Computed values

Eu₂O₂S [P3̄m1], (112̄0) face, 3.8 Å film
functional: HSE06
remark: doubtful: differences from other cells or methods may come from unequal k-meshes, smearings or other settings
largest spin moment on one atom: 5.941 μB